Computed values

Compound & Theory & Remark & Thermochemical threshold Eth(0 K) [eV] \\
\hline
gas-phase dissociative ionization e⁻ + Hf(NH2)(NMe2)2 → Hf(NMe2)2⁺ + NH2 + 2 e⁻ & PBE0-D3(BJ)//ωB97X-D3(BJ) & not checked against measurements & 9.94 \\